Simulation summary

| formula | symmetry | case | functional | remark | result |
|---|---|---|---|---|---|
| hexagonal HfPtGe | P63mc | - | PET-MAD-S 1.6 (machine-learned potential) | - | lowest optical phonon at the zone centre (negative if imaginary) 74.57 cm⁻¹ |
| tetragonal Nb6MoPd | I4/mmm | - | r²SCAN | - | volume 17.3 Å³ per atom |
| Ti2Pd4Ni2B | I4/mmm | - | LDA | - | density of states within about 0.2 eV of the Fermi level 1.613 states/eV per atom; spin polarisation near the Fermi level 29.67 %; largest spin moment on one atom 0.550 μB |
| rhombohedral Ba2SnAl | R3m | at the lattice parameters of Ba2GaAl | WC | doubtful | density of states within about 0.2 eV of the Fermi level 0.822 states/eV per atom; mean Fermi velocity 3.201 10⁵ m/s |
| Ba4SbTe2I | P2 | - | r²SCAN | doubtful | electron effective mass 0.38 electron masses |
| rhombohedral PtNi2Ge4 | R-3m | (0001)-plane biaxial strain: +2.4% | r²SCAN | - | density of states within about 0.2 eV of the Fermi level 0.331 states/eV per atom; energy relative to the unstrained cell 14.56 meV/atom; mean in-plane stress, positive in tension 6.086 GPa |
| trigonal Hf3Ti2Se9Te | P3m1 | [11-20] axis strained by -4.5%, remaining dimensions unchanged | HSE06+D3(BJ) | - | theoretical band gap 0.00 eV |
| Cs2KGaF6 | Fm-3m | +1% uniaxial strain along [001] | PET-OMat-S+D3(BJ) (machine-learned potential) | - | energy relative to the unstrained cell 0.334 meV/atom; uniaxial stress, positive in tension 0.560 GPa |
| orthorhombic Pt2NiZn | Pmmm | NM calculation | RPA@PBEsol | doubtful: it includes the strain energy of another functional's geometry | energy relative to the ferromagnetic start 70.33 meV per Ni atom |
| 2H-tungsten ditelluride | - | -0.75% strain applied along the [11-20] axis | rev-vdW-DF2 | - | median energy of the optical transitions 3.320 eV; energy relative to the unstrained cell 0.600 meV/atom; uniaxial stress, positive in tension -0.985 GPa |
| perovskite KMgF3 | Pm-3m | - | r²SCAN | - | formation energy -3.61 eV per atom |
| monoclinic SrGe2I6 | C2/m | (001)-plane biaxial strain: +1% | mBEEF | - | electron effective mass 0.55 electron masses |
| Ta4MoIr3 | I4/mmm | on the lattice of Zr4MoIr3 | r²SCAN | - | mean distance to the nearest neighbour 2.749 Å; mean distance from the Ta site to its 8 nearest neighbours 2.857 Å |
| monoclinic K2Ti4O9 (potassium tetratitanate) | C2/m | +1.2% strain applied along the [010] axis | HSE06 | - | longest distance from K to its first shell of neighbours 3.541 Å; mean transverse strain -0.381 % |
| orthorhombic SbNO2Cl6 | Cmmm | - | HSE06+D3(BJ) | - | theoretical band gap 1.90 eV |
| rhombohedral LuCr2AlO6 | R3 | - | PBEsol | - | formation energy -2.60 eV per atom |